First-principles data

Q: What does DFT-r2SCAN give for Sc<sub>6</sub>Ru<sub>5</sub>Sn intermetallic in Immm?
A: The imaginary part of the interband dielectric function at 3 eV is 15 and the imaginary part of the interband dielectric function at 5 eV is 12.

Task: estimate the DFT-r2SCAN result for the strontium magnesium silicide Sr<sub>3</sub>Mg<sub>4</sub>Si<sub>4</sub> in Immm.
Answer: imaginary part of the interband dielectric function at 0.5 eV 0.79, imaginary part of the interband dielectric function at 0.75 eV 1.2, imaginary part of the interband dielectric function at 1 eV 2.1, imaginary part of the interband dielectric function at 1.25 eV 2.6, imaginary part of the interband dielectric function at 1.5 eV 5.3 and imaginary part of the interband dielectric function at 2 eV 18

Task: estimate the DFT-r2SCAN result for the yttrium cobalt germanide YCoGe<sub>3</sub> in I4mm.
Answer: imaginary part of the interband dielectric function at 0.5 eV 29, imaginary part of the interband dielectric function at 0.75 eV 45, imaginary part of the interband dielectric function at 1 eV 24, imaginary part of the interband dielectric function at 1.25 eV 29, imaginary part of the interband dielectric function at 1.5 eV 43 and imaginary part of the interband dielectric function at 2 eV 27

Q: What does DFT-r2SCAN give for Ca<sub>4</sub>Pt<sub>3</sub>Ag intermetallic in R-3m?
A: The imaginary part of the interband dielectric function at 3 eV is 5.6 and the imaginary part of the interband dielectric function at 5 eV is 3.9.

Q: What does DFT-r2SCAN give for MgRuIr<sub>2</sub>Ga<sub>4</sub> intermetallic in R-3m?
A: The imaginary part of the interband dielectric function at 3 eV is 10 and the imaginary part of the interband dielectric function at 5 eV is 9.0.

Task: estimate the DFT-r2SCAN result for the zirconium niobium nitride ZrNbN<sub>2</sub> in Pbcm.
Answer: imaginary part of the interband dielectric function at 0.5 eV 25, imaginary part of the interband dielectric function at 0.75 eV 21, imaginary part of the interband dielectric function at 1 eV 13, imaginary part of the interband dielectric function at 1.25 eV 9.7, imaginary part of the interband dielectric function at 1.5 eV 9.1 and imaginary part of the interband dielectric function at 2 eV 10

Task: estimate the DFT-r2SCAN result for Ta<sub>3</sub>Mo<sub>2</sub> intermetallic in I4/mmm.
Answer: imaginary part of the interband dielectric function at 3 eV 20 and imaginary part of the interband dielectric function at 5 eV 18

Q: What does DFT-r2SCAN give for MgHf<sub>3</sub>Ru<sub>4</sub> intermetallic in P4/mmm?
A: The imaginary part of the interband dielectric function at 0.5 eV is 28, the imaginary part of the interband dielectric function at 0.75 eV is 13, the imaginary part of the interband dielectric function at 1 eV is 9.1, the imaginary part of the interband dielectric function at 1.25 eV is 11, the imaginary part of the interband dielectric function at 1.5 eV is 13 and the imaginary part of the interband dielectric function at 2 eV is 21.

Q: What does DFT-r2SCAN give for the nickel aluminum phosphide Ni<sub>8</sub>AlP<sub>2</sub> in Immm?
A: The imaginary part of the interband dielectric function at 0.5 eV is 59, the imaginary part of the interband dielectric function at 0.75 eV is 64, the imaginary part of the interband dielectric function at 1 eV is 45, the imaginary part of the interband dielectric function at 1.25 eV is 39, the imaginary part of the interband dielectric function at 1.5 eV is 30 and the imaginary part of the interband dielectric function at 2 eV is 17.

Task: estimate the DFT-r2SCAN result for Sc<sub>3</sub>RhGa<sub>2</sub>AlSn<sub>2</sub> in Amm2.
Answer: imaginary part of the interband dielectric function at 3 eV 20 and imaginary part of the interband dielectric function at 5 eV 9.5

Task: estimate the DFT-r2SCAN result for CaAlSi in P63/mmc.
Answer: imaginary part of the interband dielectric function at 3 eV 13 and imaginary part of the interband dielectric function at 5 eV 6.6

Q: What does DFT-r2SCAN give for Ti3Fe2Rh in P4/mmm?
A: The imaginary part of the interband dielectric function at 0.5 eV is 40, the imaginary part of the interband dielectric function at 0.75 eV is 38, the imaginary part of the interband dielectric function at 1 eV is 38, the imaginary part of the interband dielectric function at 1.25 eV is 28, the imaginary part of the interband dielectric function at 1.5 eV is 29 and the imaginary part of the interband dielectric function at 2 eV is 22.

Task: estimate the DFT-r2SCAN result for In<sub>2</sub>GaSn intermetallic in Fm-3m.
Answer: imaginary part of the interband dielectric function at 0.5 eV 105, imaginary part of the interband dielectric function at 0.75 eV 70, imaginary part of the interband dielectric function at 1 eV 52, imaginary part of the interband dielectric function at 1.25 eV 54, imaginary part of the interband dielectric function at 1.5 eV 57 and imaginary part of the interband dielectric function at 2 eV 19

Task: estimate the DFT-r2SCAN result for BaPdAl4 in Cmcm.
Answer: imaginary part of the interband dielectric function at 3 eV 11 and imaginary part of the interband dielectric function at 5 eV 5.5

Task: estimate the DFT-r2SCAN result for AcMg6In2 in P4/mmm.
Answer: imaginary part of the interband dielectric function at 3 eV 8.4 and imaginary part of the interband dielectric function at 5 eV 2.2

Q: What does DFT-r2SCAN give for Cu<sub>3</sub>Ag<sub>2</sub>Au<sub>4</sub> intermetallic in C2/m?
A: The imaginary part of the interband dielectric function at 0.5 eV is 67, the imaginary part of the interband dielectric function at 0.75 eV is 24, the imaginary part of the interband dielectric function at 1 eV is 9.2, the imaginary part of the interband dielectric function at 1.25 eV is 4.5, the imaginary part of the interband dielectric function at 1.5 eV is 2.7 and the imaginary part of the interband dielectric function at 2 eV is 4.9.